Computed values

polar orthorhombic (Pca21) HfO₂ with Sc on 12.5% of the cation sites and compensating vacancies on 3.12% of the O sites, biaxially strained (0%) (111) film, single Hf₂₈Sc₄O₆₂ SQS, coherent polarization reversal, O-crossing path through Pbcm (cation planes traversed) / DFT-r2SCAN (remark: the same calculation in r2SCAN+rVV10 missed its lab check; real films switch at far lower fields) / forward-switching intrinsic Ec, from the steepest gradient of the energy–polarization path: 16.3 MV/cm / intrinsic coercive field from max. dE/dP along the path, backward switching: 16.5 MV/cm
aqueous cleavage of the Si-H bond of SiF₃-H by HF₂⁻ with NH₄⁺, with 3 extra waters treated explicitly, 1 mol L⁻¹ preassembled etchant, via an associative path other than the lowest path identified / LC-ωPBE-D3(BJ)/SMD//B3LYP-D4 (remark: this method missed its lab check; rough, as a constrained structure stands in for a saddle) / activation free energy at 25 °C (largest rise from the reactants or any earlier minimum): 33.5 kJ mol⁻¹